pair of neutral O and Hg atoms in vacuum, lowest electronic state found, the interaction energy over the bare nuclei's repulsion by scalar-relativistic r2SCAN (remark: not checked against measurements) -> screening function (0.2 Å apart) 0.217, screening function (0.25 Å apart) 0.168, screening function (0.3 Å apart) 0.131, screening function (0.35 Å apart) 0.102, screening function (0.4 Å apart) 0.0816, screening function (0.45 Å apart) 0.0660
an adatom of Se on free-standing monolayer GeSe (puckered) by dielectric-dependent range-separated hybrid r2SCAN (remark: one charge is never the lowest in HSE06 (negative U); a charge is only barely stable; such values missed their lab check) -> transition level above valence band (0/-1) 1.97 eV, transition level below conduction band (0/-1) 0.68 eV, transition level relative to the vacuum level (0/-1) -3.54 eV
non-crystalline Ga2O3, Ga atom (bonded to 4 O at 1.82 to 1.88 Å) (the 2nd highest in coupling of 3 such), defect-free, quenched sample 4 by HSE06 on r2SCAN geometries (remark: such values missed their lab check; a learned potential made the glass) -> quadrupole coupling C_Q of ⁷¹Ga -12.9 MHz
CuAu-I GaAlAs2, point defect Zr(Al), an ordered alloy by DD-RSH-CAM (remark: this method missed its lab check on levels) -> zero phonon line (hole capture at charge 0) 1.28 eV, relaxation energy (hole capture at charge 0) 0.11 eV, emission peak if radiative (hole capture at charge 0) 1.17 eV, emission width at 300 K (hole capture at charge 0) 0.18 eV
sapphire (aluminium oxide), point defect As(Al), neutral by r2SCAN meta-GGA -> on-site force constant of As (softest direction) 16.4 eV/Å², on-site force constant of As (intermediate direction) 18.7 eV/Å², on-site force constant of As (stiffest direction) 18.7 eV/Å²
α-quartz germanium oxide, point defect Si(i) by HSE06 hybrid DFT (remark: this charge state isn't settled) -> distance from the Si atom to its nearest neighbour, O (charge 0) 1.61 Å
Ga in place of one Pd atom 4.5 Å below the Pd(111) surface by RPBE on rescaled rev-vdW-DF2 geometries (remark: the same calculation in rev-vdW-DF2 missed its lab check on pure metals) -> substitution energy (Ga taken from gaseous GaH3 minus 3/2 H2, Pd returned to solid Pd) -3.22 eV
MFM capacitor at V = 0 (film: Pca21 Hf0.5Zr0.5O2 (001), both electrodes: W (110)), 8 cation planes thick, ordered alloy, bcc W strained to fit the film, abrupt single-domain model, polarization counted from cubic fluorite, with W in place of all the outermost cations and 1 O added for each outermost cation at its top interface, polarized away from the top interface by PBEsol with a finer k-mesh on r2SCAN+rVV10 geometries (remark: the same calculation in HSE06 missed its lab check; the film became distorted at an interface) -> electron barrier (interface that the polarization points away from) 1.99 eV, electron barrier (interface that the polarization points toward) 1.74 eV, hole barrier (interface that the polarization points away from) 2.09 eV, hole barrier (interface that the polarization points toward) 2.34 eV
atomic Si adsorbed on Si-terminated IrSi(011) (axes b < a < c) by rev-vdW-DF2 -> shortest bond from adsorbate Si to surface Ir 2.48 Å, shortest bond from adsorbate Si to surface Si 2.55 Å
bare Mo(110), reaction MoCl5 → MoCl4* + Cl* at a full inhibitor layer of benzotriazole (bound by benzotriazole → C6H5N3*; 2.0 per nm²), less one molecule per cell,, 1.54 nm² cell by r2SCAN+rVV10 (remark: not checked against measurements; other bonds change too) -> reaction energy (from the separated reactants to the adsorbed products) -7.27 eV
Ir(111) surface with a 1/4 ML (2×2) oxygen overlayer in fcc hollow sites, C atom (bonded to 3 H and N; one of 3 alike) of intact adsorbed NMe3, coverage 0.98 per nm² by RPBE ΔSCF on r2SCAN+rVV10 geometries (remark: its lab check passed, but had no case like this) -> core-level C 1s binding energy (from the Fermi level, calibrated to one measured line) 285.13 eV
Si(100)-(2×1), with one OH and one H on each dimer, and every OH on the same side of the row, surface O atom (bonded to H and Si, and to Hf of the adsorbate; level with the adsorbate-free surface's top heavy atom) beside the adsorbed product of the step O-H* + HfCl4 → O-HfCl3* + HCl, coverage 0.85 per nm² by PBEsol ΔSCF on r2SCAN+rVV10 geometries (remark: its lab check passed, but had no case like this; the product may have lower forms) -> core-level O 1s binding energy (from the vacuum level of the adsorbate-free surface, calibrated to one measured line) 537.22 eV
Pca2₁ ZrO2 with 6.25% Si on the cation sites, (111) film at -1% biaxial strain, one quasi-random Zr30Si2O64 cell by r2SCAN+rVV10 -> effective coordination number of Si 4.9, mean bond length of Si 1.735 Å, effective coordination number of Zr 6.4, mean bond length of Zr 2.126 Å, effective coordination number of O 3.0, mean bond length of O 2.079 Å
a 6-atom Cu cluster on monolayer 1T-PtSe2, unreacted with the surface by rev-vdW-DF2 (remark: the same calculation in r2SCAN+rVV10 missed its lab check) -> energy of the heaped or upright form less the flat-lying form 0.08 eV
bare monoclinic HfO2(001), etch step *Hf + *OH + HF(g) → *Hf-F + H2O(g) (HF turning OH into H2O; once the site has reacted with 1 HF), 1.06 nm² cell by HSE06-D3(BJ)//r2SCAN+rVV10 (remark: not checked against measurements; a better way to the gas may need less; the surface is metastable, as it has a lower form) -> desorption energy of the gaseous product 1.81 eV
gas-phase dissociation Co(EtCp)H → CoH + EtCp by r2SCAN-D4//ωB97X-D3(BJ) (remark: not checked against measurements) -> bond dissociation energy at 0 K 3.19 eV
amorphous GaZnO_x (Ga/Zn = 1/5), Zn atom (bonded to 3 O and 1 H; to 4 O without the defect; 1.74 Å from the defect) at an O vacancy holding one H (charge +1; as H on metal; the missing O was bonded to 2 Ga and 1 Zn; nearest metals Ga at 1.7 Å, Zn at 1.8 Å, Ga at 3.0 Å, Zn at 3.5 Å and Zn at 3.5 Å) by r2SCAN meta-GGA (remark: such values missed their lab check; a learned potential made the glass; includes a lasting rearrangement of the glass) -> quadrupole coupling C_Q of ⁶⁷Zn 22.9 MHz, field-gradient asymmetry η 0.84
Al-doped rutile TiO2 with 2 Al replacing Ti and 1 O vacancy per 8 formula units, lowest arrangement found, (110) film clamped to the lattice of MoO2, space group P1, the ideal rutile cell's axes a ≤ b by PBEsol on r2SCAN+rVV10 geometries (remark: this method missed its lab check) -> optical permittivity along a 5.23, optical permittivity along b 5.20, optical permittivity along c 6.42
orthorhombic Ge4 Lu3 in Cmcm, r2SCAN structure, axes a < b < c by HSE06 hybrid DFT -> product ρλ of resistivity and mean free path (constant mean free path, along a) 22.2 ×10⁻¹⁶ Ω m², product ρλ of resistivity and mean free path (constant mean free path, along b) 35.8 ×10⁻¹⁶ Ω m², product ρλ of resistivity and mean free path (constant mean free path, along c) 26.0 ×10⁻¹⁶ Ω m², product ρλ of resistivity and mean free path (constant mean free path, from the conductivity's mean over directions) 26.9 ×10⁻¹⁶ Ω m²
a 6-atom Au cluster on θ-TaN(0001), with a full layer of NH in the places of the next N, lowest heaped or upright form by DFT (PBEsol) (remark: an idealized termination) -> shortest Au-Au distance within the cluster 2.59 Å, shortest distance to a surface N atom 2.23 Å, net Bader charge on the cluster -0.30 e, net Hirshfeld spin moment on the cluster 0.0 μB, adhesion energy against the free cluster frozen in this shape (positive if bound) 1.23 eV
monoclinic ZrO2 in P21/c, interstitial Ti, in the lowest form on its migration path by r2SCAN meta-GGA (remark: not checked against measurements) -> relaxation volume (charge +2, Fermi level at the valence band top) 5.4 Å³, relaxation volume (charge +2, Fermi level at the conduction band bottom) 5.6 Å³
OH-terminated α-cristobalite SiO2(101) bearing 4.9 single Si–OH groups per square nanometer, C atom (in C8H11O2Si; bonded to 3 H and O; one of 2 alike) of the adsorbed product of the step O-H* + SiPh(OMe)3 → O-SiPh(OMe)2* + MeOH, coverage 0.61 per nm² by HSE06 ΔSCF on r2SCAN+rVV10 geometries (remark: its lab check passed, but had no case like this; the product may have lower forms) -> core-level C 1s binding energy (from the vacuum level of the adsorbate-free surface, calibrated to one measured line) 292.22 eV
gas-phase dissociative ionization e⁻ + GeCl3(OtBu) → GeCl3⁺ + OtBu + 2 e⁻ by B2GP-PLYP-D3(BJ)//ωB97X-D3(BJ) (remark: not checked against measurements) -> thermochemical threshold energy at 0 K 12.28 eV
SiH2I2* → SiH2I* + I* on Co/Si-terminated CoSi(100) by rev-vdW-DF2 (remark: this method missed its lab check; it probably has a faster way to split) -> energy of the transition state relative to the gas-phase reactant -2.40 eV